DFT results

Calculations on the reaction H(g) → H(surface) on Si(110):H (one H atop each top-layer Si atom) at an added H coverage of 1.6 per nm² (simulation cell with a 1.25 nm² cross-section parallel to the surface) with HSE06//r2SCAN+rVV10 (remark: r2SCAN+rVV10 missed its lab check on metals; a rebuilt layer, which a real surface needn't reach) yield an avg. reaction energy, zero to current coverage of -2.05 eV.

With r2SCAN+rVV10 with PBEsol's Born charges and ε∞, we obtain for a (110) superlattice of rutile TiO2 and SiO2 (1 and 3 cation planes in turn, stress-free, space group Pmm2, the ideal rutile cell's axes a ≤ b, single domain at 0 K and fixed strain) (remark: this method missed its lab check; undoped rutile TiO2 comes out much too soft) an orientationally averaged static dielectric constant of 18.5, a total (electronic + ionic) out-of-plane dielectric constant of 16.5, a static κ along the a axis of 18.3, a static dielectric tensor component ε_bb of 18.3 and an ε_c(0) of 19.0.

Calculations on the reaction Ru(C6H6)(chd)* → Ru(cyclo[CH2CHCHCHCHCH])(C6H6)* + H* on Ru(0001) precovered with 7.5 NH per nm² (1.59 nm² cell, chd: 1,3-cyclohexadiene) with rev-vdW-DF2 (remark: this method missed its lab check on clean surfaces' barriers; any barrier to entering the layer is left out) yield an apparent activation barrier, referenced to the gas-phase reactant of 0.04 eV.

Calculations on dissociative electron ionization of gaseous SnO(OH)2 to OH, rearranged SnO(OH)⁺ and 2e⁻ with ωB97M-V//ωB97X-D3(BJ) (remark: not checked against measurements) yield a thermodynamic threshold energy at 0 K of 11.58 eV.

With r2SCAN+rVV10, we obtain for the removal of one surface atom as GaCl3(g) on rearranged form of amorphous InGaZnO4 with OH, after adsorbing 6.9 HCl per nm² (1.16 nm² cell) (remark: not checked against measurements; a rebuilt layer, which a real surface needn't reach; an upper bound; one patch of a glass that a learned potential made) a ΔE_removal at the most favorable site found, with any ligands drawn from the surface of 4.80 eV.

Calculations on the reaction La-O + H2O → La-OH + H-O of one molecule with one La-O bond in LaAlO3 (amorphous) (for cleavage of one typical La–O bond of length 2.5 Å, La center bound to 8 O, departing O bound to 1 Al and 3 La, angles at O of 92°, 98° and 104° to the bond) with PBE0-D3(BJ) on r2SCAN+rVV10 geometries (remark: a learned potential made the glass) yield a computed Γ-point band gap of the cell before the molecule is introduced of 5.87 eV and a computed Γ–Γ gap of the periodic cell at the reactant-complex geometry of 5.96 eV.

With LAK on r2SCAN geometries, we obtain for an O atom (bonded to 1 In and 2 Ga; 2.89 Å from the defect) at interstitial H (charge -1; as H on metal; nearest metals Ga at 1.5 Å, Ga at 2.6 Å, Ga at 2.9 Å, In at 2.9 Å and In at 3.3 Å) in amorphous indium gallium oxide with an atomic In:Ga ratio of 2:1 (remark: such values missed their lab check; a learned potential made the glass; usually not the lowest form at this charge; includes a lasting rearrangement of the glass) a ¹⁷O C_Q of 5.67 MHz.

With r2SCAN+rVV10//rev-vdW-DF2, we obtain for splitting of chemisorbed CH3CHCH into adsorbed CH3CHC and a hydrogen adatom on Al-terminated θ-CuAl2(001) (remark: the same calculation in rev-vdW-DF2 missed its lab check) an E_TS − E_IS, with the adsorbed reactant as initial state of 1.27 eV.

With scalar-relativistic LDA, we obtain for an isolated pair of neutral N and In atoms (lowest electronic state found, head-on collision, by centre-of-mass energy) (remark: not checked against measurements) a distance of closest approach r_0 at E = 1000 eV of 0.4432 angstrom and a distance of closest approach r_0 at E = 3000 eV of 0.2849 angstrom.

With r2SCAN, we obtain for zirconium-doped wurtzite Al0.75Sc0.25N (6.25% of the cation sites) with 2.08% compensating cation vacancies ((0001) film, ε_xx = ε_yy = -1%, single SQS cell (Al32Sc12Zr3N48), single ferroelectric domain) (remark: the same calculation in r2SCAN+rVV10 missed its lab check) a d33,f (clamped film, out-of-plane) of 10.58 pm/V.

Calculations on the reaction Si-H + HF → Si-F + H2 of one molecule with one Si-H bond in hydrogenated amorphous silicon, with 10% H (modelled as H12Si108) (at one 1.5 Å bond picked as typical, with the attacked Si bonded to H at 1.50, Si at 2.35, Si at 2.36 and Si at 2.36 Å, and the leaving H to 1 Si) with r2SCAN+rVV10 (remark: a learned potential made the glass; some cells of the glass have a lower form) yield a zero-point energy correction to the pre-reaction complex energy (relative to the free gas and the empty glass) of 0.02 eV, a ZPE correction to the TS energy (relative to the gas-phase molecule and the empty glass) of -0.04 eV and a vibrational zero-point term in the reaction energy (starting from the free molecule and the gas-free glass, ending with the by-product as free gas) of -0.12 eV.

With r2SCAN ΔSCF on HSE06 geometries, we obtain for a Si atom (bonded to 3 O at 1.64 to 1.65 Å and 1 Si at 2.42 Å; 1.4 Å from the defect's centre; 5.1 Å into the amorphous SiO2 from the interface at the Ga face (0001) of GaN) at an O vacancy (charge 0; 4.4 Å into the amorphous SiO2 from the interface at the Ga face (0001) of GaN) in a stack of SiO2 on the polar planes of GaN (remark: atoms' shifts narrowly missed their lab check; one small model of the interface; the frozen core made Si's shifts 12% too large in test molecules) a ΔE_B(Si 2p) relative to the same atom in the defect-free system of -0.73 eV.

Calculations on O3 on a β-Si3N4(0001) substrate with NH2 and NH areal densities of 6.0 and 6.0 nm⁻², respectively (non-dissociative adsorption, θ = 0.67 nm⁻²) with rev-vdW-DF2//r2SCAN+rVV10 (remark: not checked against measurements; the gap nearly closes, so it's sensitive to the cell and method; at best metastable, as a reacted form is lower in r2SCAN+rVV10) yield an E_ads (negative for stable adsorption) of -0.63 eV.

With r2SCAN+rVV10//rev-vdW-DF2, we obtain for CHCHCHC_ads → CCHCHC_ads + H_ads on silicon-terminated TiSi2(111) with the C54 structure (remark: not checked against measurements; the surface itself rearranges) a reaction energy for separately adsorbed reactants and products of 0.31 eV.

Calculations on P on O's site in Dy2O3 in Ia-3 (with the pure elements as reservoirs) with HSE06 (remark: an unsure finite-size correction; the guest's 4f shell is frozen; not checked against measurements) yield a defect formation energy at the valence band maximum (q = +5) of -5.86 eV.

With HSE06, we obtain for oxygen vacancy near the Si4O5N2/Si(001) interface (site in the amorphous Si4O5N2 film, 4.3 Å off interface 1, CN = 2 (Si)) (remark: one site in one model; this method missed its lab check) a Fermi-contact term A_iso for Si-29, atom of highest spin density, q = +1 of -1085.4 MHz.